Simulation summary

* YWPd6 (P4/mmm): DFT (r2SCAN) volume 16.0 Å³/atom
* NbGaGe(110) slab (Fdd2), slab: large: BEEF-vdW, on RPBE's structures adsorption energy of H by BEEF-vdW -0.35 eV, adsorption energy of N by BEEF-vdW -0.98 eV, adsorption energy of H less that of N by BEEF-vdW 0.64 eV